With PBEsol+U+D3(BJ), we obtain for a neutral O vacancy (site 1 of 4) in triclinic Mg<sub>2</sub>CuAs<sub>2</sub>O<sub>8</sub> (P-1, #2) (26-atom simulation cell) a calculated widest gap near the Fermi level of 2.465 eV and a calculated gap between filled and empty levels of 0.000 eV.
Calculations on the rhombohedral CoNi(0001) surface (R-3m, #166) (8.0 Å thick film) with GGA-PBEsol yield a magnetic moment of 1.16 μB per atom.
Calculations on a Pb atom occupying a Bi lattice site in hexagonal Sr<sub>5</sub>Bi<sub>3</sub> (P6<sub>3</sub>/mcm, #193) (substituted fraction x = 1/12) with HSE yield a substitution energy of 0.93 eV.
With SOGGA, we obtain for the (101) surface of Au4Cu (I4/mmm) (5.7 Å film) a work function of 5.07 eV.
With CHGNet 0.3.0 (machine-learned potential), we obtain for the orthorhombic VCoGe(010) surface (Pnma, #62) (5.5 Å thick film) a surface energy of 1.44 J/m².
Calculations on the orthorhombic CdHgZn<sub>3</sub>Se<sub>5</sub>(100) surface (Imm2, #44) (8.2 Å thick film) with HSE03 yield a calculated band gap of 1.91 eV.
Calculations on orthorhombic Ga<sub>5</sub>SbAs<sub>2</sub>Se<sub>3</sub> (Pmm2, #25) with HISS yield an electron effective mass of 0.12 electron masses.
With HSE, we obtain for the (100) surface of In4GaP4As (I-4m2) (8.2 Å film) a calculated smallest direct gap of 1.828 eV.
Calculations on neutral antisite Ta on the Zn sublattice in tetragonal TaIrRhZn (I-4m2, #119) (32-atom host supercell, chemical potentials taken from the elemental phases) with SevenNet-0 (machine-learned potential) (remark: doubtful: it relaxed to a cell whose proportions differ from the given one's by over 8%) yield a formation energy of 0.44 eV.
With HSE, we obtain for the orthorhombic Mg<sub>2</sub>LaPd(100) surface (Cmcm, #63) (10.7 Å thick film) (remark: doubtful: it includes the strain energy of another functional's geometry) a surface energy of 0.98 J/m².
Calculations on a 2D form of monoclinic Hf<sub>4</sub>ZrS<sub>8</sub>Te<sub>2</sub> (C2/m, #12) (layer number N = 1) with r2SCAN+D3(BJ) yield a calculated smallest direct gap of 0.348 eV.
Experimentally, WS2 (P63/mmc) has a = 3.154 Å (2H). Calculations on 2H-WS<sub>2</sub> with r2SCAN+D3(BJ) yield a lattice constant a of 3.167 Å and a lattice constant c of 12.41 Å.
Calculations on the tetragonal Sr<sub>4</sub>CaS<sub>5</sub>(100) surface (I4/mmm, #139) (4.2 Å thick film) with HISS yield an ionization energy of 5.63 eV.
With GGA-PBEsol, we obtain for rhombohedral BaCaF<sub>2</sub> (R-3m, #166) a calculated band gap of 0.00 eV.
With GGA-PBEsol, we obtain for the orthorhombic Ti<sub>2</sub>N<sub>2</sub>O(010) surface (Cmc2<sub>1</sub>, #36) (12.0 Å thick film) a surface energy of 1.42 J/m².
Calculations on a (110) surface slab of BaPdS<sub>2</sub> (~11 Å thick, outermost Ba replaced by Pb) with HSE yield a calculated smallest direct gap of 1.785 eV.